At the DFT (r2SCAN) level, TiPt₇Ge₂ (#139) shows a D(EF) of 0.32 per eV per atom. At the r2SCAN+U level, CuMnO3F (C2/m) shows a V/N of 9.5 Å3/atom. According to DFT (r2SCAN), NdRuGe (#129) has an elastic tensor component C11 of 175 GPa, an elastic tensor component C12 of 58.6 GPa, an elastic tensor component C13 of 56.3 GPa, an elastic tensor component C33 of 113 GPa, an elastic tensor component C44 of 28.7 GPa and an elastic tensor component C66 of 90.5 GPa. According to r2SCAN+U+rVV10, Rb₂VCl₅F (#107) has a shortest V–F bond length of 1.77 Å, a shortest V–Cl bond length of 2.28 Å and a shortest Rb–Cl bond length of 3.40 Å.